DFT results

With DFT (PBE), we obtain for a substitutional As impurity at the Se site (As_Se) in hexagonal FeSe (P6₃/mmc) (25% As doping) a density of states within about 0.4 eV of the Fermi energy of 1.120 states/eV per atom, a spin polarization ratio near the Fermi energy of -41.52 %, a net magnetic moment of the simulation cell (spin only) of 8.497 μB and a highest spin magnetic moment among all atomic sites of 2.398 μB.
With DFT (r2SCAN), we obtain for Ru₅Pt₃ (P6̄m2) a density of states within about 0.4 eV of the Fermi energy of 1.018 states/eV per atom.